{"compound": "amorphous silicon-oxygen (92 at.% Si and 8 at.% O, ρ = 2.261 g/cm³)", "method": "r²SCAN+rVV10", "remark": "a learned potential made the glass; this method failed its lab check; its conductivities tend to be low", "Allen-Feldman thermal conductivity at 300 K [W/(m K)]": 0.751, "thermal diffusivity at 300 K [mm²/s]": 0.455}
{"compound": "amorphous Hf70Y30 oxide", "method": "r²SCAN+rVV10", "remark": "a learned potential made the glass; this method failed its lab check; its conductivities tend to be low", "Allen-Feldman thermal conductivity at 300 K [W/(m K)]": 0.855, "thermal diffusivity at 300 K [mm²/s]": 0.344}
{"compound": "amorphous boron-carbon-nitrogen (26 at.% B, 65 at.% C and 9 at.% N, ρ = 2.812 g/cm³)", "method": "r²SCAN+rVV10", "remark": "a learned potential made the glass; this method failed its lab check; its conductivities tend to be low", "Allen-Feldman thermal conductivity at 300 K [W/(m K)]": 2.05, "thermal diffusivity at 300 K [mm²/s]": 0.921}
{"compound": "amorphous (Ti0.1Te0.9)O2", "method": "r²SCAN+rVV10", "remark": "a learned potential made the glass; this method failed its lab check; its conductivities tend to be low", "Allen-Feldman thermal conductivity at 300 K [W/(m K)]": 0.514, "thermal diffusivity at 300 K [mm²/s]": 0.251}
{"compound": "amorphous Ti43Nb36Ta21 oxide", "method": "r²SCAN+rVV10", "remark": "a learned potential made the glass; this method failed its lab check; its conductivities tend to be low", "Allen-Feldman thermal conductivity at 300 K [W/(m K)]": 0.879, "thermal diffusivity at 300 K [mm²/s]": 0.371}
{"compound": "amorphous Ge36As18Te46", "method": "r²SCAN+rVV10", "remark": "a learned potential made the glass; this method failed its lab check; its conductivities tend to be low", "Allen-Feldman thermal conductivity at 300 K [W/(m K)]": 0.151, "thermal diffusivity at 300 K [mm²/s]": 0.117}
{"compound": "amorphous Hf52La37Al11 oxide", "method": "r²SCAN+rVV10", "remark": "a learned potential made the glass; this method failed its lab check; its conductivities tend to be low", "Allen-Feldman thermal conductivity at 300 K [W/(m K)]": 0.761, "thermal diffusivity at 300 K [mm²/s]": 0.330}
{"compound": "amorphous Si-doped Al2O3 (9 cation % Si)", "method": "r²SCAN+rVV10", "remark": "a learned potential made the glass; this method failed its lab check; its conductivities tend to be low", "Allen-Feldman thermal conductivity at 300 K [W/(m K)]": 1.52, "thermal diffusivity at 300 K [mm²/s]": 0.617}